Computed values

crystal, symmetry, case, method, result
tetragonal RbPd2P2, I4/mmm, -, r²SCAN, crystal density 5.24 g/cc; formation energy ΔEcp relative to the most competing phases 76 meV per atom; atomization energy per atom 3.65 eV/atom; total DOS at the Fermi energy 0.43 per eV per atom
cubic CdMn3O4, Pm-3m, start: r²SCAN, spin-polarised G0W0 from r2SCAN, energy of the lowest unoccupied d state above the CBM (G0W0 from r2SCAN) 2.93 eV
rhombohedral MnSnF6, R-3, -, r²SCAN, net magnetization 0.00 μB/atom
cubic ordered Ta0.5Nb0.5Tc, Fm-3m, -, r²SCAN, average volume per atom 16.0 A^3/atom